DFT results

1. C$_{11}$H$_{12}$F$_{3}$NO$_{2}$ (space group P2$_{1}$): r²SCAN+rVV10 main component V$_{zz}$ of the EFG tensor at N 2.70 ×10²¹ V/m², asymmetry parameter η of the N EFG tensor 0.83, absolute value of eQV_zz/h at the nitrogen nucleus 1.33 MHz, maximum nitrogen nuclear quadrupole resonance (NQR) frequency 1.28 MHz